Computed values

Calculations on CuFe4Ta5 [P4/mmm] with PET-OMat-S (machine-learned potential) yield a VRH shear modulus G of 53.22 GPa, a Hill Young's modulus EH of 146.3 GPa, an elastic modulus C11 of 252.1 GPa, an elastic modulus C12 of 165.6 GPa, an elastic modulus C13 of 166.8 GPa and an elastic modulus C33 of 247.8 GPa.
Calculations on carbon dioxide (CO2) [Pa-3] with BEEF-vdW yield a VRH shear modulus G of 4.27 GPa, a Hill Young's modulus EH of 11.18 GPa, an elastic modulus C11 of 13.55 GPa, an elastic modulus C12 of 7.83 GPa and an elastic modulus C44 of 5.59 GPa. In experiments on CO2 (Pa-3), the Young's modulus is 13.12 GPa (solid, 80 K).
With PBEsol, we obtain for ZnLiRbTe2 [I-4m2] (lattice fixed to that of KLiZnTe2) a VRH shear modulus G of 15.48 GPa, a Hill Young's modulus EH of 39.21 GPa, an elastic modulus C11 of 60.40 GPa, an elastic modulus C12 of 11.05 GPa and an elastic modulus C13 of 17.07 GPa.
With PBEsol, we obtain for CrRb3H6 [Fm-3m] a VRH shear modulus G of 13.59 GPa, a Hill Young's modulus EH of 34.04 GPa, an elastic modulus C11 of 50.72 GPa, an elastic modulus C12 of 8.98 GPa and an elastic modulus C44 of 10.13 GPa.
Calculations on PbCaTe2 [P4/mmm] with PET-MAD-S 1.6 (machine-learned potential) yield a VRH shear modulus G of 23.09 GPa, a Hill Young's modulus EH of 58.21 GPa, an elastic modulus C11 of 72.06 GPa, an elastic modulus C12 of 40.29 GPa, an elastic modulus C13 of 11.15 GPa and an elastic modulus C33 of 95.79 GPa.
With EAM (force field), we obtain for Cu2Ti2Co [P-3m1] a VRH shear modulus G of 34.12 GPa, a Hill Young's modulus EH of 92.74 GPa, an elastic modulus C11 of 158.3 GPa, an elastic modulus C12 of 94.88 GPa, an elastic modulus C13 of 70.58 GPa and an elastic modulus C33 of 199.8 GPa.
Calculations on PtRuBaO6 [P-31m] with SevenNet-l3i5 (machine-learned potential) yield a VRH shear modulus G of 29.81 GPa, a Hill Young's modulus EH of 79.61 GPa, a frequency of the highest optical mode at Γ in the computed cell of 614.8 1/cm, an energy relative to the ordered P312 structure of 23.43 meV/atom, a VRH Poisson's ratio of 0.335 and a longitudinal sound speed in the polycrystalline material of 4.354 km/s.
Calculations on CrZr4S4 [I4/m] with MACE-MPA-0 (machine-learned potential) yield a VRH shear modulus G of 35.13 GPa, a Hill Young's modulus EH of 94.27 GPa, an elastic modulus C11 of 124.3 GPa, an elastic modulus C12 of 84.91 GPa, an elastic modulus C13 of 74.13 GPa and an elastic modulus C33 of 187.1 GPa.
With SevenNet-l3i5 (machine-learned potential), we obtain for Au5Mo [Cmmm] (remark: not the ground state) a VRH shear modulus G of 15.63 GPa, a Hill Young's modulus EH of 45.19 GPa, a VRH Poisson's ratio of 0.446, a longitudinal sound speed in the polycrystalline material of 3.106 km/s, a polycrystalline transverse sound velocity of 0.969 km/s and an elastic Debye temperature θD of 125.5 K.
With PBEsol, we obtain for InKF3 [R3] a VRH shear modulus G of 9.24 GPa, a Hill Young's modulus EH of 24.98 GPa, an elastic modulus C11 of 54.61 GPa, an elastic modulus C12 of 34.09 GPa and an elastic modulus C13 of 23.35 GPa.
With MACE-MPA-0 (machine-learned potential), we obtain for NiLaO2 [P4/mmm] a VRH shear modulus G of 53.82 GPa, a Hill Young's modulus EH of 138.0 GPa, an elastic modulus C11 of 183.0 GPa, an elastic modulus C12 of 86.83 GPa, an elastic modulus C13 of 57.14 GPa and an elastic modulus C33 of 184.4 GPa.
Calculations on GaZr4SiC2 [P-6m2] with SevenNet-l3i5 (machine-learned potential) yield a VRH shear modulus G of 71.13 GPa, a Hill Young's modulus EH of 182.0 GPa, an elastic modulus C11 of 225.7 GPa, an elastic modulus C12 of 93.00 GPa, an elastic modulus C13 of 98.46 GPa and an elastic modulus C33 of 206.2 GPa.
Calculations on Cu6PtGe [P-6m2] with SevenNet-l3i5 (machine-learned potential) yield a VRH shear modulus G of 36.15 GPa, a Hill Young's modulus EH of 100.5 GPa, an elastic modulus C11 of 208.4 GPa, an elastic modulus C12 of 142.7 GPa, an elastic modulus C13 of 115.1 GPa and an elastic modulus C33 of 217.1 GPa.
With MACE-MPA-0 (machine-learned potential), we obtain for La2AsBi [P4/mmm] a VRH shear modulus G of 35.11 GPa, a Hill Young's modulus EH of 86.11 GPa, an elastic modulus C11 of 98.64 GPa, an elastic modulus C12 of 46.11 GPa, an elastic modulus C13 of 14.07 GPa and an elastic modulus C33 of 125.9 GPa.
With PET-OMat-S (machine-learned potential), we obtain for ordered Ga0.6In0.2Al0.2N [R3m] a VRH shear modulus G of 119.7 GPa, a Hill Young's modulus EH of 299.5 GPa, an elastic modulus C11 of 395.6 GPa, an elastic modulus C12 of 131.3 GPa, an elastic modulus C13 of 74.01 GPa and an elastic modulus C33 of 457.4 GPa.
With SevenNet-l3i5 (machine-learned potential), we obtain for TaHfCSi [R3m] a VRH shear modulus G of 78.49 GPa, a Hill Young's modulus EH of 204.4 GPa, an elastic modulus C11 of 265.0 GPa, an elastic modulus C12 of 96.64 GPa, an elastic modulus C13 of 140.8 GPa and an elastic modulus C33 of 270.1 GPa.